Crystal, Space group, System, Functional, Remark, Result
Ta2NbSb, P42/mmc, "neutral Sb vacancy, 32-atom cell", r2SCAN+rVV10+SOC, -, density of electronic states g(E) within roughly 0.4 eV on either side of the Fermi level 0.770 states/eV per atom
Al3 Fe2 Pt1, "P4/mmm, no. 123", "(1 1 0) facet, 8.2 Å film", SOGGA, -, density of electronic states g(E) within roughly 0.2 eV on either side of the Fermi level 0.678 states/eV per atom; degree of spin polarisation around E_F -48.98 %; maximum atom-resolved spin moment 1.950 μ_B
C2 Cs1 I3 N2, "Pmmn, no. 59", "Si at the N position (Si_N), 1 in 8", HSE, -, computed largest eigenvalue gap in the neighborhood of the Fermi level 1.861 eV; computed E_gap (HOMO-LUMO) 1.182 eV; total spin moment per cell 1 μ_B; maximum atom-resolved spin moment 0.288 μ_B
C1 Sb2 Sc2 Y2, "I4/mmm, no. 139", "(1 0 0) facet, 4.4 Å film", GGA-PBEsol, -, specific surface energy 1.2 J m-2
Cl6 Mg1 Mn1 Rb1, "C2, no. 5", "(1 0 0) facet, 9.8 Å film", r2SCAN+rVV10, -, ionization potential (IP) 7.2 eV
VTaO4, I41md, "neutral O vacancy (next to 2 Ta and 1 V), 36-atom cell", r2SCAN+D3(BJ)-ATM, -, total spin moment per cell 14 μ_B; maximum atom-resolved spin moment 1.841 μ_B
Sr2PtPd3Si4, C222, "neutral N interstitial, 30-atom cell", GGA-PBEsol, -, density of electronic states g(E) within roughly 0.4 eV on either side of the Fermi level 0.413 states/eV per atom
Li1 Se2 Tl1 Zn1, "C2/m, no. 12", "neutral Zn-on-Tl antisite (Zn_Tl), 30-atom cell, from the pure elements", HSE, doubtful: it includes the strain energy of another functional's geometry, defect formation energy 1.6 eV